amorphous In-Ga-Zn oxide (In:Ga:Zn = 1:1:2), 18 In atoms, defect-free, quenched sample 3 | r2SCAN with semicore states (remark: such values missed their lab check, which had only other elements; a learned potential made the glass) | all-site mean magnitude of C_Q (e²qQ/h) for ¹¹⁵In: 223 MHz | mean absolute ¹¹⁵In C_Q of the 11 InO5 sites: 238 MHz | mean absolute ¹¹⁵In C_Q of the 6 InO6 sites: 206 MHz
amorphous multicomponent oxide with In, Ga and Zn cations in a mole ratio of 2:2:1, 28 In atoms, defect-free, quenched sample 3 | r2SCAN with semicore states (remark: such values missed their lab check, which had only other elements; a learned potential made the glass) | all-site mean magnitude of C_Q (e²qQ/h) for ¹¹⁵In: 218 MHz | mean absolute ¹¹⁵In C_Q of the 6 InO5 sites: 246 MHz | mean absolute ¹¹⁵In C_Q of the 21 InO6 sites: 202 MHz
amorphous In-Zn oxide (In:Zn = 1:1), 36 In atoms, defect-free, quenched sample 2 | LAK on r2SCAN geometries (remark: such values missed their lab check, which had only other elements; a learned potential made the glass) | all-site mean magnitude of C_Q (e²qQ/h) for ¹¹⁵In: 203 MHz | mean absolute ¹¹⁵In C_Q of the 17 InO5 sites: 215 MHz | mean absolute ¹¹⁵In C_Q of the 17 InO6 sites: 184 MHz
amorphous multicomponent oxide with In, Ga and Zn cations in a mole ratio of 2:1:1, 36 In atoms, defect-free, quenched sample 5 | HSE06 on r2SCAN geometries (remark: such values missed their lab check, which had only other elements; a learned potential made the glass) | all-site mean magnitude of C_Q (e²qQ/h) for ¹¹⁵In: 211 MHz | mean absolute ¹¹⁵In C_Q of the 4 InO4 sites: 313 MHz | mean absolute ¹¹⁵In C_Q of the 17 InO5 sites: 212 MHz | mean absolute ¹¹⁵In C_Q of the 15 InO6 sites: 182 MHz